| Formula | Symmetry | System | Method | V_PBEsol [Å^3/atom] | PBEsol formation energy [eV per atom] |
|---|---|---|---|---|---|
| Li5Ga2 | R-3m, #166 | compare: mixture | PBEsol | 15.31 | -0.262 |
| Ca2SbF4 | P-3m1, #164 | compare: mixture | PBEsol | 16.40 | -3.340 |
| Yb3Ga4Al5 | P4/mmm, #123 | compare: mixture | PBEsol | 18.03 | -0.435 |
| zinc metaborate | I-4, #82 | compare: mixture | PBEsol | 8.29 | -2.211 |